Si3N4 on the polar faces of GaN, Si dangling bond (backed by three N) (charge +1; 0.6 Å into the amorphous Si3N4 from the interface at the N face (000-1) of GaN; nearest its centre are Si at 0.0 Å, N at 1.7 Å and N at 1.8 Å) in a stack | PBEsol on HSE06 geometries (remark: atoms' shifts narrowly missed their lab check; one small model of the interface) | initial-state Si 2p binding-energy shift caused by the defect (one atom 2.8 Å from the defect's centre) 0.30 eV | initial-state Si 2p binding-energy shift caused by the defect (mean over 2 atoms 3.0 Å from the defect's centre) 0.26 eV | initial-state Ga 2p binding-energy shift caused by the defect (one atom 3.0 Å from the defect's centre) 0.31 eV | initial-state Si 2p binding-energy shift caused by the defect (one atom 3.1 Å from the defect's centre) 0.44 eV | initial-state N 1s binding-energy shift caused by the defect (one atom 3.1 Å from the defect's centre) 0.32 eV | initial-state Ga 2p binding-energy shift caused by the defect (one atom 3.2 Å from the defect's centre) 0.77 eV